Simulation summary

## polar orthorhombic Hf₀.₅Zr₀.₅O₂(111) thin film (space group Pca2_1) with iridium (111) top and bottom electrodes shorted together, 6 cation planes thick, ordered alloy, fcc Ir strained to fit the film, abrupt single-domain model, polarization counted from cubic fluorite, with 1/2 O removed and 1/2 F added for each outermost cation at its top interface
RPBE on r²SCAN+rVV10 geometries results
remark: not checked against measurements
difference between the polarities in the two interfaces' mean electron barrier (polarized up minus down): 0.03 eV
energy difference between the polarities (polarized up minus down): 0.01 J/m²

## short-circuited Mo(110)/HfO₂(001)/Mo(110) capacitor with a polar Pca2_1 film, 8 cation planes thick, bcc Mo strained to fit the film, abrupt single-domain model, polarization counted from cubic fluorite, with 1/2 N added for each outermost cation at its top interface
PBEsol on r²SCAN+rVV10 geometries results
remark: not checked against measurements
difference between the polarities in the two interfaces' mean electron barrier (polarized up minus down): -0.26 eV
energy difference between the polarities (polarized up minus down): -0.10 J/m²

## short-circuited Mo(110)/Hf₀.₅Zr₀.₅O₂(001)/Mo(110) capacitor with a polar Pca2_1 film, 8 cation planes thick, ordered alloy, bcc Mo strained to fit the film, abrupt single-domain model, polarization counted from cubic fluorite, with Sc in place of all the outermost cations and 1/2 O removed for each outermost cation at its top interface
LDA on r²SCAN+rVV10 geometries results
remark: not checked against measurements
difference between the polarities in the two interfaces' mean electron barrier (polarized up minus down): -0.79 eV
energy difference between the polarities (polarized up minus down): -0.64 J/m²

## shorted capacitor of polar (Pca21) Hf0.5Zr0.5O2 (001) on Ti-ended TiN(111) and under Nb-ended NbN(111), 8 cation planes thick, ordered alloy, rock-salt TiN and rock-salt NbN strained to fit the film, abrupt single-domain model, polarization counted from cubic fluorite
LDA on r²SCAN+rVV10 geometries results
remark: not checked against measurements; an electrode reconstructed; a band edge may be pinned at the Fermi level; electrons in the film probably pin an interface's barrier
difference between the polarities in the two interfaces' mean electron barrier (polarized up minus down): -0.06 eV